1. TaW (Cmmm): DFT-r2SCAN lowest plasmon 21.73 eV
2. Y$_2$V$_4$Al$_3$N$_3$ (C2/c): DFT-r2SCAN energy above hull 46 meV/atom
3. TiCoPtCu (Pmmm): DFT-r2SCAN (remark: The state that began with all its spins parallel has lost its moments, and lies 12 meV per spin above this order in r2SCAN, which is far less than parallel spins do in the model. So its spins don't follow the model, and none of these values can be relied on) mean spins by Hirshfeld partitioning (Co) 1.05 μB
4. Fe$_2$NiCu (Pmmm): r²SCAN with spin–orbit coupling orbital moments (spins along b, Fe) 0.055 μB, orbital moments (spins along a, Fe) 0.049 μB
5. CoPd$_2$Pt (P4mm): DFT-r2SCAN elastic constant (C66) 29.3 GPa
6. Nb$_3$Fe$_5$Co$_3$Al (P3m1): r²SCAN with spin–orbit coupling orbital moments (spins along c, Al) -0.002 μB, orbital moments (spins along a, Al) -0.004 μB
7. Ba$_2$AuGa$_4$Al$_3$ (P$\bar{4}$m2): DFT-r2SCAN quadrupole coupling size (Au) 73.0 MHz, highest NQR line (Au) 36.5 MHz
8. NbO$_2$ (P2$_1$/c): DFT-r2SCAN hole polaron mass 3.2 m_e
9. Hf$_2$N$_2$Se (P6$_3$/mmc), free holes: HSE06 with spin–orbit coupling Seebeck coefficient at 900 K (doping 1e+18 per cm³) 626 μV/K, Seebeck coefficient at 900 K (doping 1e+19 per cm³) 429 μV/K, Seebeck coefficient at 900 K (doping 1e+20 per cm³) 239 μV/K, Seebeck coefficient at 900 K (doping 1e+21 per cm³) 96 μV/K
10. BaZnO$_2$ (P3$_1$21), antisite Ba on the Zn sublattice, Δμ at the growth limit of lowest defect ΔH$_f$: r²SCAN with HSE06 band edges formation energy with Fermi level in mid gap 2.38 eV
11. MgTiIr$_4$Zn$_2$ (P4/mmm): DFT-r2SCAN field gradient Vzz (Ir) -2.44 ×10²¹ V/m², field gradient's asymmetry (Ir) 0.32, quadrupole coupling size (Ir) 48.1 MHz, highest NQR line (Ir) 24.5 MHz
12. LaSc$_3$Fe (Pm$\bar{3}$m): DFT-r2SCAN Curie Weiss temperature 18 K
13. K$_3$NbSe$_4$ (Pnma), Tm replacing K, Wyckoff 8d, x = 0.06, y = 0.55, z = 0.29: DFT-HSE06 (remark: further charges may be stable; 4f levels left out) transition level above valence band (+1/0) 1.95 eV, transition level below conduction band (+1/0) 0.71 eV
14. iron-tantalum-boron metallic glass (62 at.% Fe, 6 at.% Ta and 32 at.% B): DFT-r2SCAN (remark: a learned potential made the glass; the density missed its lab check) mean coordination by solid-angle shells 11.800, mean bond length by solid-angle shells 2.43 Å
15. Mg$_5$PdAu$_2$ (Pbam), 197Au Mössbauer effect: DFT-r2SCAN quadrupole splitting (Au) 0.88 mm/s, field gradient Vzz (Au) 8.05 ×10²¹ V/m², field gradient's asymmetry (Au) 0.45
16. Mo(110) on Si3N4(10−10) (α-silicon nitride structure): r²SCAN+rVV10 (remark: this method failed its lab check) work of separation 3.04 J/m², work of adhesion (at most twice the metal's surface energy) 3.04 J/m², contact angle 96 degrees
17. Ni$_4$Pd$_3$Pt$_2$ (C2/m): r²SCAN with spin–orbit coupling orbital moments (spins along [1 0 0.08], Pt) 0.129 μB, orbital moments (spins along [0.18 0 1], Pt) 0.128 μB
18. hexagonal NbN(10$\bar{1}$0)/cubic Cu$_3$NbSe$_4$(100) interface: r²SCAN+rVV10 interface dipole -0.31 eV
19. Ca$_2$Sb$_2$O$_2$Se$_3$ (C2/m): r²SCAN shifted to the HSE06 gap direct absorption at 589 nm 27 per μm
20. BaMg$_2$Sn$_2$ (P4/nmm), free holes: HSE06 with spin–orbit coupling Seebeck coefficient at 300 K (doping 1e+18 per cm³) 3 μV/K, Seebeck coefficient at 300 K (doping 1e+19 per cm³) 3 μV/K, Seebeck coefficient at 300 K (doping 1e+20 per cm³) 4 μV/K
21. orthorhombic Sb$_2$Se$_3$, Sb self-interstitial: DFT-HSE06 (remark: further charges may be stable; The perfect crystal gains by a distortion that a defect or a carrier set off in another calculation, so it is probably unstable at 0 K, and these numbers are for the undistorted form) transition level above valence band (+3/+1) 0.04 eV, transition level below conduction band (+3/+1) 0.84 eV, transition level above valence band (+1/0) 0.86 eV, transition level below conduction band (+1/0) 0.03 eV, transition level above valence band (0/-1) 0.86 eV, transition level below conduction band (0/-1) 0.02 eV
22. Rb5Au2I (I4/mcm), 197Au Mössbauer spectrum: DFT-r2SCAN quadrupole splitting (Au) -1.45 mm/s, field gradient Vzz (Au) -13.5 ×10²¹ V/m², field gradient's asymmetry (Au) 0.21
23. Cd4Al6O12S (I-43m), at 300 K: DFT-r2SCAN median speed (heat carriers) 2.5 km/s
24. PuNF (P4/nmm): DFT-HSE06 calculated least direct gap 1.68 eV